Calculated properties

- gas-phase (CF₃)₂CHOH fragmentation yielding CF₃CHOH and CF₃, parent molecule: hexafluoroisopropanol: B2GP-PLYP-D3(BJ)//ωB97X-D3(BJ) (remark: not checked against measurements) bond dissociation energy at 0 K 3.68 eV
- aqueous oxidation of the Si-As bond of SiH2(OH)-AsH2 (a cluster model of arsenic-doped silicon) by H2O2, stepwise oxidative pathway, 1 M etchant, 3 added explicit waters: PBE0-D3(BJ)/SMD//B3LYP-D4 (remark: this method missed its lab check; the change with temperature is unreliable) base-10 logarithm of the per-bond Eyring rate in s⁻¹ at 80 °C and an etchant concentration of 1 mol L⁻¹ -1.2
- Mo–Cl bond cleavage (MoCl* → Mo* + Cl*) on the Si termination of hexagonal MoSi₂(10-11): r2SCAN+rVV10//rev-vdW-DF2 (remark: this method puts whole depositions too far uphill) ΔE_rxn (species adsorbed separately) 0.94 eV
- amorphous Ta2O5 with 4.7 OH per nm², reaction O-H* + RuCp2 → O-Ru(C5H5)* + CpH (RuCp2 = bis(cyclopentadienyl)ruthenium), 1.27 nm² cell: HSE06-D3(BJ)//r2SCAN+rVV10 (remark: not checked against measurements; one patch of a glass that a learned potential made; the slab has a lower form) energy of the adsorbed products relative to the separated reactants -0.12 eV, overall reaction energy, separated reactants to separated products 1.21 eV, desorption energy E_des of the gas-phase product 1.33 eV
- gas-phase dissociative electron attachment e⁻ + LaMe2(OH) → LaMe(OH)⁻ + CH3: ωB97M-V//ωB97X-D3(BJ) (remark: not checked against measurements) thermodynamic threshold energy at 0 K 2.03 eV
- the gas-phase reaction Ba(OiPr)2 → Ba(OiPr) + OiPr: a collision-limit estimate on r2SCAN-D4//PBE0-D3(BJ) (remark: not checked against measurements) upper bound on log10(k∞/s⁻¹) at 200 °C -23.3, upper bound on log10(k∞/s⁻¹) at 300 °C -16.0, upper bound on log10(k∞/s⁻¹) at 400 °C -10.8
- Si₀.₅Ge₀.₅(001)-2×1 with co-adsorbed H on surrounding sites, reaction SiH2Cl2(g) → SiH2Cl* + Cl* (dissociative adsorption) at the two atoms of one dimer (bare Si and bare Si), 2.46 nm² slab cell: RPBE//r2SCAN+rVV10 (remark: r2SCAN+rVV10 missed its lab check on barriers; one random arrangement of the alloy) barrier height referenced to the adsorbed state 0.00 eV, transition-state energy relative to the separated reactants 0.25 eV, barrier for the reverse reaction 1.84 eV, overall energy barrier (largest rise from any state to a later one) 0.25 eV
- Sn(NMe2)4 adsorbed on bare W(110), coverage 0.88 per nm², intact: rev-vdW-DF2 (remark: at best metastable, as a reacted form is lower in r2SCAN+rVV10) min. d(N–W), adsorbate N to surface W 2.23 Å
- amorphous SiO2 with 4.1 OH per nm², reaction O-H* + Ru(cymene)(chd) → O-Ru(chd)(cymene·H)* (Ru(cymene)(chd) = (1,3-cyclohexadiene)(p-cymene)ruthenium) at a full inhibitor layer of bis(dimethylamino)dimethylsilane (bound by SiMe2(NMe2)2 + H* → SiC4H12N* + C2H7N; 2.1 per nm²), less one molecule per cell,, 1.45 nm² cell, gas at 10 Pa: transition-state theory on r2SCAN+rVV10 (remark: not checked against measurements; one patch of a glass that a learned potential made; the reference layer relaxed to a lower form; the slab has a lower form; with estimated vibrations) log10 A (s⁻¹), reaction from the adsorbed state, 250 °C 12.2, log10 of the first-order rate constant for reaction of the adsorbed species, in s⁻¹, at 250 °C -5.8
- model native oxide of Cu: Cu₂O(100), bridging OH coverage 5.6 per nm², reaction Ru(tmm)(CO)3 → Ru(tmm)(CO)2* + CO (Ru(tmm)(CO)3 = tricarbonyl(trimethylenemethane)ruthenium) at a full inhibitor layer of acetylacetone (enol) (bound by Hacac + OH* → C5H7O2* + H2O; 2.8 per nm²), less one molecule per cell,, 1.43 nm² surface unit cell, gas-phase pressure of 10 Pa: transition-state theory on optB88-vdW//r2SCAN+rVV10 (remark: not checked against measurements; from a constrained structure, not a true saddle; with estimated vibrations) Arrhenius activation energy referenced to the adsorbed state at 250 °C 1.71 eV, log10 of the first-order rate constant for reaction of the adsorbed species, in s⁻¹, at 250 °C -4.1, decadic logarithm of the reverse reaction rate constant, k in s⁻¹, at 250 °C 8.3, log10 of the reactive uptake coefficient at 250 °C -15.0
- an isolated pair of neutral Li and Bi atoms, lowest electronic state found, head-on collision, by centre-of-mass energy: scalar-relativistic MP2 (remark: not checked against measurements; lacks spin-orbit coupling, which matters here) internuclear separation at closest approach for E = 1 eV 1.915 Å, internuclear separation at closest approach for E = 3 eV 1.721 Å, internuclear separation at closest approach for E = 10 eV 1.389 Å, internuclear separation at closest approach for E = 30 eV 1.090 Å, internuclear separation at closest approach for E = 100 eV 0.807 Å
- gas-phase reaction Rh(EtCp)(CO)2 + NH3 → Rh(NH2)(CO)2 + EtCpH: PBE0-D3(BJ) imaginary frequency of the transition state (absolute value) 241 cm⁻¹, N···H separation in the TS structure for the bond undergoing scission 1.692 Å, Rh···C separation in the TS structure for the bond undergoing scission 3.309 Å, TS C-H bond distance (bond being made) 1.174 Å, TS Rh-N bond distance (bond being made) 2.049 Å
- thermal atomic layer deposition of CoSi on the Co/Si-terminated CoSi(100) surface with CoCl₂(tmeda), SiH₄ and H₂ dosed in that order, doses: 10 Pa for 2 s then 100 Pa for 10 s then 100 Pa for 10 s, with 5 s purges, tmeda: tetramethylethylenediamine: a mean-field microkinetic model on rev-vdW-DF2 (worse than guessing on published processes) (remark: this model missed its lab check; growth from the precursor alone may be false; the precursor already loosens a ligand as it lands; the model has no sink for the precursor's carbon, so any that stays limits growth; some by-products' volatility is assumed; unlimited, CVD-like growth from an endless supply of gas, off the film's composition, with solid C favoured; the amount may depend on the film's assumed reach) net per-cycle Co growth at 400 °C 45 atoms/nm², net per-cycle Si growth at 400 °C 90 atoms/nm²
- TaNBr₂ adsorbed on (10-11)-oriented ε-TaN terminated by nitrogen atoms: rev-vdW-DF2 minimum bond length from adsorbed-species tantalum to surface nitrogen 2.26 Å, shortest Ta(adsorbate)–Ta(surface) bond length 2.75 Å, minimum bond length from adsorbed-species bromine to surface tantalum 2.68 Å, minimum bond length from adsorbed-species nitrogen to surface tantalum 2.05 Å, maximum Ta-Br bond length within the adsorbate 2.61 Å, intramolecular Ta–N bond length of the adsorbed species 1.89 Å
- W₂C (P-31m, trigonal), Cuᵢ: r²SCAN (remark: not checked against measurements) impurity formation energy of Cu with μ_Cu = E_bulk(Cu) 3.37 eV
- monoclinic ZrO₂ (P2₁/c, monoclinic), N_O, 4e site, 3 Zr + 1 O neighbors, mean distance 2.21 Å: r2SCAN with HSE06 band edges (remark: a charge may not be stable; the host's gap may be too narrow; this method missed its lab check) transition level ε(3+/2+) measured from the VBM 1.41 eV, transition level ε(3+/2+) measured down from the CBM 3.79 eV
- amorphous InZnO_x (In/Zn = 1/5), Zn atom (bonded to 5 O at 1.95 to 2.24 Å), quenched, defect-free, sample ID 2: r2SCAN with semicore states (remark: such values missed their lab check; a learned potential made the glass) C_Q(⁶⁷Zn) -18.4 MHz
- amorphous InGaZnO₄, O atom (bonded to 2 In, 1 Ga and 1 Zn; 2.89 Å from the defect) at an O vacancy holding one H (charge -1; as H on metal; the missing O was bonded to 2 Ga and 1 Zn; nearest metals Ga at 1.6 Å, Zn at 1.6 Å, Ga at 1.9 Å, Zn at 3.6 Å and Ga at 3.8 Å): LAK on r2SCAN geometries (remark: such values missed their lab check; a learned potential made the glass; metals trap two of the electrons, and in HSE06 such forms are almost never as stable as charge +1; includes a lasting rearrangement of the glass) NQCC C_Q for ¹⁷O 2.87 MHz
- near-interface oxygen vacancy in a-Al₂O₃/a-InGaZn₄O₇, 0.2 Å into the amorphous Al2O3 from interface 1, at a site bonded to 1 Al + 1 Ga + 2 Zn, Fermi level at the VBM of amorphous InGaZn4O7, against O2 molecules: HSE (remark: one site in one model; not converged with the cell's size; not checked against measurements) E_f (q = 0) 4.69 eV
- a-In–Ga–Zn–O with cation ratio In:Ga:Zn = 1:1:4, O atom (bonded to 1 In, 1 Ga and 2 Zn; 2.98 Å from the defect) at an O vacancy (charge 0; the missing O was bonded to 1 In, 1 Ga and 1 Zn; nearest metals In at 1.9 Å, Zn at 2.0 Å, Ga at 2.0 Å, Zn at 3.2 Å and Zn at 3.3 Å): HSE06 on r2SCAN geometries (remark: such values missed their lab check; a learned potential made the glass; it may ionize in a larger cell) NQCC C_Q for ¹⁷O 2.29 MHz
- the aqueous equilibrium [MgCl(H2O)5]⁺ ⇌ [MgCl(OH)(H2O)4] + H⁺: PBE0-D3(BJ)/SMD//B3LYP-D4 with 12 explicit outer waters (remark: the same calculation in ωB97M-V/SMD missed its lab check; the method's mean absolute error on like measurements is 2.2 log units) acid dissociation constant (pKa) at 25 °C 8.7
- amorphous InGaO_x (In/Ga = 1/1), O atom (neighbours In at 2.09 Å (which has 6 O), In at 2.10 Å (6 O), In at 2.13 Å (5 O)), defect-free quenched configuration #3, spectral broadening 1 eV, measured ZnO peak used as the energy calibration standard: r2SCAN with a full core hole (remark: not checked against measurements; a learned potential made the glass) O K-edge absorption cross section at the 1st of 3 peaks 1.19 Mb, O K-edge XAS intensity at the top of peak 2 of 3 (as a cross section) 0.86 Mb, maximum cross-section of the 3rd of 3 peaks in the O K-edge absorption spectrum 0.50 Mb
- NF₃ adsorbed on hydroxylated hexagonal La₂O₃(0001) with 10.0 OH per nm², adsorbed as the whole molecule, 0.83 per square nanometre: RPBE-D3//r2SCAN+rVV10 (remark: not checked against measurements; one of several forms of this termination; the surface is metastable, as it has a lower form; at best metastable, as a reacted form is lower in r2SCAN+rVV10) adsorbate binding energy Eb (more negative = stronger binding) -0.12 eV
- RuAl (Pm-3m), step along [001] on the (110) surface, unreconstructed, one layer high, from the vicinal (430) surface with terraces 14.7 Å wide, lowest-energy edge termination in PBEsol at midway chemical potentials, whose least coordinated atom is Al with 8 neighbours, with 0.5 more Al atoms per period than the crystal and its terraces would have: GGA-PBEsol (remark: the same calculation in r2SCAN+rVV10 missed its lab check; the unreconstructed terrace may be unstable against steps) E_step per period (μ halfway between the pure-element limits) -321 meV, step energy per unit length at chemical potentials midway between the pure-element limits -107.7 meV/Å, formation energy per step period at the chemical potential of elemental ruthenium -14 meV, formation energy per step period at the chemical potential of elemental aluminum -628 meV
- the reaction Mo(CH2CHCHCH2)* → Mo* + CH2CHCHCH2* on Mo(110): RPBE//rev-vdW-DF2 energy barrier for the surface reaction from the adsorbed initial state 0.56 eV
- diamond-cubic Ge (Fd-3m), Er on Ge's site: HSE (remark: an unsure finite-size correction; not converged with the cell's size; spin-orbit coupling matters here, and is left out; a charge may not be stable; this method missed its lab check; 4f levels left out) transition level ε(+/0) measured from the VBM 0.01 eV, transition level ε(+/0) measured down from the CBM 0.75 eV
- β-Si₃N₄ (P6₃/m, hexagonal), (C_N + B_Si) complex, charge +1, spin 1/2, on the N site with 3 Si at a mean 1.73 Å, about C1 symmetry, nucleus: Si with 4 N at 1.70 to 1.91 Å, 2.71 Å from the atom with the most spin: HSE Voronoi spin population of the atom 0.010 electrons, site-projected net spin of s character (PAW sphere) 0.002 electrons, l = 1 component of the spin population in the atom's PAW sphere 0.005 electrons
- the gas-phase reaction PbI3 → PbI2 + I: ωB97M(2)//PBE0-D3(BJ) bond strength as the dissociation enthalpy at T = 298 K 52.0 kJ mol⁻¹
- Pbcn HfO₂ (110) slab in vacuum (4 cation layers), orientation given for a 4.9 × 5.7 × 5.2 Å bulk cell, each surface carrying 3 adsorbed H₂O per 39 Å²: PBEsol on r2SCAN+rVV10 geometries (remark: not checked against measurements; some molecules are loosely bound and turn easily; sensitive to the arrangement of H) magnitude of the vacuum-level offset between the two faces 0.01 eV
- gas-phase abstraction pathway from SiF₄ + SiH₃ to SiF₃ + SiH₃F: ωB97X-D3(BJ) ΔSr(T = 298 K, P = 1 bar) 20.7 J/(mol K), ZPE correction to ΔH_rxn 5.3 kJ mol⁻¹
- a regular Ge-Ge bond near the interface of nitrided GeO2 on Ge(001), 1.1 Å into the Ge from interface 2, total charge 0, reaction: among the atoms of Ge-Ge + H2O, a step that breaks Ge-Ge and O-H and forms Ge-H and Ge-H: RPBE (remark: one path at one site in one model; a more direct path may be much lower; not checked against measurements) forward barrier height 2.04 eV, reverse energy barrier 1.07 eV
- the reaction Rh(CO)4* → Rh(CO)3* + CO* on Rh(111) precovered with 4.0 O per nm², 1.01 nm² cell: optB88-vdW//rev-vdW-DF2 (remark: this method puts whole depositions too far uphill; a ligand is bound by another atom than usual; the layer rearranges into a higher form than its reference, and a lower one may exist; the search may have missed a lower arrangement of the layer) ΔE_rxn (species adsorbed separately) -0.43 eV